Compound  Symmetry  Functional  Result
AgC3O2N4H3  P-1  r²SCAN+rVV10  m_dh* 18 m0; effective density of states in the valence band at 300 K 1.9e+21 cm^-3; valence-band separation E_v1 − E_v2 0.35 eV
Hf2RhAu  C2/m  r2SCAN meta-GGA  stiffness matrix element C46 -34.7 GPa
Ba2TeO5  C2  r2SCAN meta-GGA  valence-band separation E_v1 − E_v2 0.31 eV
TlLa4Cl5  C2/m  r²SCAN+rVV10  net magnetization 0.0 μ_B/atom
CsAgCuCl4  P2_1/m  r²SCAN+U+rVV10  formation enthalpy -1.1 eV per atom
Pt5Sn  Cmmm  r2SCAN meta-GGA  atomic volume 16 Å³/atom
Ca2PaNpO8  P2/m  r2SCAN meta-GGA  average Bader volume per Ca atom 11.1 Å^3; average Bader volume per Pa atom 15.5 Å^3; average Bader volume per Np atom 13.1 Å^3; average Bader volume per O atom 12.9 Å^3
Tl3InO6  R-3  r²SCAN+SOC  VB spin splitting 0.00 meV; linear-in-k valence-band spin-splitting parameter 0.00 eV Å; CB spin splitting 0.00 meV; linear spin-splitting coefficient of the conduction band 0.00 eV Å